DFT results

With PBEsol, we obtain for IrCo5Cr2 (space group No. 139) (remark: doubtful) a Poisson's ratio (Hill average) of 0.198, a longitudinal speed of sound in a polycrystal of 6.382 km/s, a transverse speed of sound in a polycrystal of 3.917 km/s and an elastic Debye temperature of 580.3 K. With HSE06, we obtain for Ni4PtZr (space group No. 216) a Poisson's ratio (Hill average) of 0.304, a longitudinal speed of sound in a polycrystal of 5.499 km/s, a transverse speed of sound in a polycrystal of 2.918 km/s and an elastic Debye temperature of 416.9 K. With PBEsol, we obtain for Al2Sc6O (space group No. 225) a Poisson's ratio (Hill average) of 0.240, a longitudinal speed of sound in a polycrystal of 6.781 km/s, a transverse speed of sound in a polycrystal of 3.966 km/s and an elastic Debye temperature of 494.3 K. With PBEsol, we obtain for AlCu4Zr (space group No. 216) a Poisson's ratio (Hill average) of 0.353. With HISS, we obtain for Ba4As (space group Pm-3m) a Poisson's ratio (Hill average) of 0.245. Calculations on CrSeBr (space group No. 156) with rVV10 yield a Poisson's ratio (Hill average) of 0.276. With r²SCAN, we obtain for Ru2Mn2ScLuSi4 (space group No. 21) a Poisson's ratio (Hill average) of 0.272, a longitudinal speed of sound in a polycrystal of 6.160 km/s, a transverse speed of sound in a polycrystal of 3.450 km/s and an elastic Debye temperature of 457.9 K. With PBEsol, we obtain for Ti2Ni-type PtHf2 a Poisson's ratio (Hill average) of 0.344.